Task: estimate the DFT (r2SCAN) result for the VAl12 (001) surface [Im-3] (3.8-Å-thick slab).
Answer: work function 4.11 eV

Q: What does DFT (LDA) give for the (100) surface of ZrPS [P4/nmm] (8.9 Å film)?
A: The work function is 4.56 eV.

Task: estimate the DFT (r2SCAN) result for the La2O3-type diuranium trinitride (0001) surface (11.3-Å-thick slab).
Answer: work function 4.06 eV

Q: What does GAM give for the HfTa5W6 (001) surface [Immm] (20.5-Å-thick slab)?
A: The work function is 4.73 eV.